First-principles data

monoclinic HfO2 in P21/c, N on O's site next to interstitial H, on the O site with 3 Hf neighbours at a mean 2.08 Å, net spin 1 μB at charge +3 and 0 μB at charge +2, in a metastable form at charge +3 by HSE06 hybrid DFT (remark: it has rearranged away from the named sites; one charge is never the lowest (negative U); the pair isn't bound at some charges; the host also self-traps holes; such barriers missed their lab check, and real ones can be far lower) => classical hole capture barrier at charge +2 from the configuration coordinate diagram 0.11 eV
Ge, substitutional Co dopant, total magnetization (μB): 2 for q = -1, 3 for q = -2 by HISS (remark: this level is far from its measurements; such barriers missed their lab check, and real ones can be far lower) => classical activation energy for electron capture at charge -1, from the CC diagram 1.06 eV, ΔE_b for e⁻ capture (Marcus), initial charge state -1 1.85 eV, Marcus activation energy for hole capture by the defect in charge state -2 0.38 eV
monoclinic ZrO2 in P2_1/c, Cr atom occupying a Zr lattice site, total magnetization (μB): 1 for q = +1, 2 for q = 0 by HISS (remark: the carrier changes its orbital on the way; the host also self-traps holes; from an extrapolated curve; such barriers missed their lab check, and real ones can be far lower) => classical hole capture barrier at charge 0 from the configuration coordinate diagram 0.02 eV
4H-SiC, H in an interstitial position complexed with a N atom occupying a C lattice site, quasi-cubic C site, spin moment 1 μB in charge state +1 and 0 μB in charge state 0 by r2SCAN meta-GGA (remark: one charge is never the lowest (negative U); the carrier changes its orbital on the way; from an extrapolated curve; such barriers missed their lab check, and real ones can be far lower) => classical hole capture barrier at charge 0 from the configuration coordinate diagram 0.12 eV